{"compound": "Au₃Cu₂Pd₂₂Y₉", "space_group": "P1", "system": "middle pair", "method": "HSE06", "remark": "doubtful: it includes the strain energy of another functional's geometry", "E_int of the pair (< 0 for attraction) [eV]": -0.001}
{"compound": "Ti2Te3", "space_group": "C2/m", "system": "(100) surface, 12.0 Å film", "method": "PET-OMat-S (machine-learned potential)", "surface formation energy [J/m2]": 0.07}
{"compound": "CoCu₄Ni", "space_group": "Cm", "system": "(010) face, 3.7 Å film", "method": "HSE06", "density of states within about 0.2 eV of the Fermi energy [states/eV per atom]": 0.201, "largest single-site spin moment (m_max) [Bohr magnetons]": 2.152}
{"compound": "AgAu₄Ba₂Si₃", "space_group": "P4̄m2", "system": "Ag_Au⁰ (site 2 of 3), 30-atom cell", "method": "r2SCAN", "density of states within about 0.4 eV of the Fermi energy [states/eV per atom]": 0.384}
{"compound": "InBiSb", "space_group": "P63/mmc", "method": "PET-OMat-S (machine-learned potential)", "maximum zone-centre phonon frequency ω_max of the modelled cell [cm-1]": 93.54}
{"compound": "LuAu3", "space_group": "Pmmn", "method": "r2SCAN", "compression modulus [GPa]": 124}
{"compound": "HfTi2VO8", "space_group": "Immm", "system": "(001) surface, 9.9 Å film", "method": "PBEsol", "work function φ [eV]": 5.41}
{"compound": "L12 Rh₃V", "system": "(311) face, 5.7 Å film", "method": "r2SCAN", "surface formation energy [J/m2]": 2.82}
{"compound": "Ni₅Si₃", "space_group": "P6₃/mcm", "method": "PBEsol", "density of states within about 0.4 eV of the Fermi energy [states/eV per atom]": 0.370}
{"compound": "CaMgIn", "space_group": "P31m", "method": "r2SCAN-L", "density of states within about 0.4 eV of the Fermi energy [states/eV per atom]": 0.578}
{"compound": "AuPd₄Sn", "space_group": "C2/m", "system": "(100) face, 12.5 Å film", "method": "rev-vdW-DF2", "work function φ [eV]": 4.79}
{"compound": "corundum-type vanadium sesquioxide", "space_group": "R3̄c", "system": "In_V, 1 in 16", "method": "r2SCAN", "a-axis lattice constant [Å]": 5.013, "lattice constant c [Å]": 14.02, "average distance from the impurity site to the 6 nearest atoms [Å]": 2.152, "volumetric strain based on volume per atom [%]": 1.610}